First-principles data

Within HSE06 hybrid DFT, nitrogen substituting for oxygen in amorphous In2O3 (mean over 4 sites with 3 In around the replaced O) (remark: a learned potential made the glass; not checked against measurements, and a related check on crystals missed; a single hole may be bound too weakly) is found to have a transition level below conduction band (0/-1) of -0.04 eV and a transition level above valence band (0/-1) of 2.09 eV.